rhombohedral ordered PbS0.5Se0.5 in R-3m was studied in rSCAN, where its energy of formation equals -0.69 eV/atom. As measured, INa (Fm-3m) has a formation enthalpy of -288 kJ/mol (298 K). Within PBE+D3(BJ), hexagonal INa in P6_3/mmc is found to have an energy of formation of -1.45 eV/atom. orthorhombic Au3Ni3Sn2 in Amm2 was studied in WC, where its density of states within about 0.2 eV of the Fermi level equals 0.602 states/eV per atom. Within DFT-LDA, VNiCu in Imm2 (-1.5% uniaxial strain along [001]) is found to have a mean Fermi velocity of 3.737 10⁵ m/s, an energy relative to the unstrained cell of 2.353 meV/atom and a uniaxial stress, positive in tension of -4.757 GPa. Measurements on CSi (phase not stated) find a density of 3.17 g/cm³ (293 K). rock-salt CSi was studied in DFT (PBEsol), where its lattice constant a equals 4.037 Å, its density equals 4.048 g/cm³ and its mean distance to the nearest neighbour equals 2.018 Å. cubic Co2GeNi in Fm-3m was studied in DFT (PBE) (remark: doubtful: it includes the strain energy of another functional's geometry), where its energy of formation equals -0.03 eV/atom. SnGe4Te5 in Cm was studied in DFT (PBEsol), where its lattice constant a equals 7.302 Å, its lattice constant b equals 21.11 Å, its lattice constant c equals 4.255 Å, its density equals 6.424 g/cm³, its mean distance to the nearest neighbour equals 2.843 Å and its β of the conventional cell equals 124.4 °. orthorhombic AlI2Pd4Ti in Imm2 was studied in DFT-LDA, where its density of states within about 0.2 eV of the Fermi level equals 0.759 states/eV per atom. Within DFT-LDA, tetragonal Cl2CuF2In in P4mm is found to have an energy of formation of -1.43 eV/atom. Within DFT (PBE), a freestanding sheet of CaCdCl4 is found to have a lattice constant a of 4.009 Å, a lattice constant b of 6.906 Å, a mean distance to the nearest neighbour of 2.690 Å, a height between the outermost atoms of 2.885 Å, a shortest distance from Cl to its first shell of neighbours of 2.670 Å and a longest distance from Cl to its first shell of neighbours of 2.772 Å. Within DFT (PBE), trigonal Al3Ga2InSb6 in P31m (ε_[0001] = -1.2%, uniaxial) (remark: doubtful: the gap is so narrow that the bands may be inverted) is found to have a hole mass (harmonic mean over directions) of 0.089 m_e. Within DFT (PBEsol), monoclinic Co4Ge4SrZr in C2/m is found to have a volume of 15.4 Å³/atom.